First-principles data

[LDA] ordered GaSe0.875S0.125 (space group No. 156): mean atomic volume = 23.3 A^3/atom
[SevenNet-l3i5 (machine-learned potential)] Al4P3Sb (space group Amm2): bulk modulus B = 66 GPa
[GGA-PBE] Co2PtSi6 (space group No. 164): electronic density of states near the Fermi level (within about 0.2 eV) = 0.249 states/eV per atom
[GGA-PBE] NbMoN2 (space group No. 164), P-3m1 order with 62% unlike pairs: ΔEf = -0.73 eV atom⁻¹
[GGA-PBEsol] ordered Cd0.5Zn0.5O (space group No. 115), +1.5% uniaxial strain along [100], other dimensions held: strain energy per atom = 1.467 meV atom⁻¹, axial stress under uniaxial loading (tensile positive) = 2.510 GPa
[GW (G0W0@PBE)] cubic strontium difluoride (space group No. 225), -2.25% biaxial strain in the (001) plane, other dimensions held: calculated direct band gap = 10.57 eV
[SCAN] alpha′-Ag3In: ⟨vF⟩ = 12.89 10⁵ m/s
[r²SCAN] ordered WS1.5Se0.5, 2D sheet, +1% uniaxial strain along a shortest lattice vector: calculated E_gap = 1.82 eV